DFT results

Q: What does r2SCAN+rVV10 on rescaled r2SCAN geometries give for F bound to the Zr vacancy in ZrSi2 (space group #63) (F next to 1 Si, host Si displaced off the lattice sites) (remark: not checked against measurements)?
A: The interstitial F–vacancy binding energy without zero-point correction (positive = attractive) is 1.31 eV and the E_b(F–vacancy) for interstitial F (positive = bound, incl. r²SCAN ZPE) is 1.32 eV.